First-principles data

1. α-cristobalite SiO2(101) with 4.9 × 10¹⁴ Si-H cm⁻², etch step (*O)3SiH + HF(g) + H2O(g) → (*O)2SiHF + *OH + H2O(g) (HF breaking the Si-O back bond, with H2O as the proton's relay), cell area 1.63 nm²: r2SCAN+rVV10 ΔZPE‡ (relative to the adsorbed state) -0.04 eV, ΔZPE (separated reactants → TS) 0.13 eV, zero-point contribution to the pre-reaction co-adsorption energy of the two molecules 0.17 eV, zero-point energy correction to the reaction energy from separated reactants to separated products 0.10 eV
2. hexagonal La2O3(0001) with no adsorbates, etch step SF4(g) → F (on 3 La) + SF3 (on 2 La and 1 O), with the surface's La-O formed (SF4 breaking its S-F bond), cell area 1.20 nm²: RPBE//r2SCAN+rVV10 (remark: not checked against measurements) energy change on forming the product from the separated reactants -0.83 eV
3. reaction SiH2I2* → SiH2I* + I* on Ru/Si-terminated CsCl-type RuSi(110) precovered with 7.2 Cl per nm², supercell area of 0.97 nm²: optB88-vdW//rev-vdW-DF2 (remark: the same calculation in rev-vdW-DF2 missed its lab check on clean surfaces' barriers; the surface itself rearranges; any barrier to entering the layer is left out; only an estimate, as no saddle converged) transition-state energy referenced to the vapor-phase reactant -0.42 eV
4. bare amorphous Al2O3, C atom (in C2H5O; bonded to 2 H, O and C) of reacted EtOH (split into C2H5O (on Al) and H (on O)), coverage 0.90 per nm²: PBEsol ΔSCF on r2SCAN+rVV10 geometries (remark: one small patch, and a learned potential made the glass; other products may be lower) EB(C 1s) (adsorbate-free surface E_vac = 0, calibrated to one experimental line) 291.77 eV
5. bare Ru(0001), ordered monolayer of the alkyne C12H5F17 (R-C≡CH → RCC* + ½ H2, R = 1H,1H,2H,2H-perfluorodecyl), 2.65 molecules per nm², 1 per cell: r2SCAN+rVV10 on rev-vdW-DF2 geometries (remark: not checked against measurements) ΔE_rxn per molecule (vs uncoated surface + gas, negative if favourable) -3.69 eV, work function Φ of the uncoated substrate 5.18 eV
6. fluorine incorporated in place of oxygen in the amorphous InGaZnO4 network, ½F2 and ½O2 reservoirs, electron chemical potential at the CBM, O site with Ga/Zn/In bonds of 1.82/2.01/2.11 Å in the defect-free cell: HISS (remark: a learned potential made the glass; not checked against measurements; one site in one model; includes a lasting rearrangement of the glass) E_form, charge state +1 -0.49 eV
7. gaseous ScCp2, name: bis(cyclopentadienyl)scandium: binary-encounter-Bethe (BEB) theory on G0W0 levels//ωB97X-D3(BJ) (remark: not checked against measurements) electron-impact ionisation rate coefficient for Maxwellian electrons at kT = 2 eV 2.7e-15 m³/s, electron-impact ionisation rate coefficient for Maxwellian electrons at kT = 3 eV 1.3e-14 m³/s, electron-impact ionisation rate coefficient for Maxwellian electrons at kT = 5 eV 5.7e-14 m³/s, electron-impact ionisation rate coefficient for Maxwellian electrons at kT = 10 eV 2.4e-13 m³/s
8. clean monoclinic HfO2(-111), reaction SiMe3Cl → SiMe3* + Cl* (dissociative adsorption), 1.31 nm² supercell: rev-vdW-DF2//r2SCAN+rVV10 (remark: not checked against measurements; the product has a lower form) E(product) − E(separated reactants) -1.86 eV
9. bare GaN(10-10), O atom (bonded to C, and to Ga of the surface) of intact adsorbed acetylacetone (enol), coverage 1.01 per nm²: PBEsol ΔSCF on r2SCAN+rVV10 geometries (remark: not checked against measurements; at best metastable, as a reacted form is lower) O 1s binding energy minus that of O bonded to C in gaseous acetylacetone -0.52 eV
10. the reaction Rh(C2H4)2Cp(g) + 5 NH3(g) → Rh(s) + 2 C2H4(g) + 5 HCN(g) + 15/2 H2(g): optB88-vdW//rev-vdW-DF2 (remark: this method missed its lab check, putting depositions too far uphill) electronic energy of reaction 9.76 eV, reaction Gibbs energy at 200 °C with all gaseous species at partial pressures of 1 bar 2.32 eV, reaction Gibbs energy at 300 °C with all gaseous species at partial pressures of 1 bar 1.15 eV, reaction Gibbs energy at 400 °C with all gaseous species at partial pressures of 1 bar -0.03 eV
11. Si3N4 (silicon nitride) (space group P31c), α-Si3N4-type, (11-20)[0001] shear, other stresses relaxed: r2SCAN (remark: the indices depend on the axes' setting, which may be turned 180° about c from the usual one) length of the most stretched Si–N bond at 0% shear strain 1.737 angstrom, length of the most stretched Si–N bond at 1.4% shear strain 1.741 angstrom, length of the most stretched Si–N bond at 3.5% shear strain 1.747 angstrom, length of the most stretched Si–N bond at 7% shear strain 1.758 angstrom, length of the most stretched Si–N bond at 10.5% shear strain 1.771 angstrom, length of the most stretched Si–N bond at 14% shear strain 1.783 angstrom
12. ceria (cerium dioxide) (space group Fm-3m), O vacancy, charge +2, atom: O with 4 Ce at 2.30 to 2.50 Å, 2.5 Å from the defect: r2SCAN ΔSCF (remark: such values missed their lab check) O 1s core-level shift relative to the perfect crystal 0.28 eV, initial-state O 1s binding-energy shift with respect to the pristine crystal 0.28 eV, final-state contribution to the O 1s core-level shift relative to the perfect crystal 0.00 eV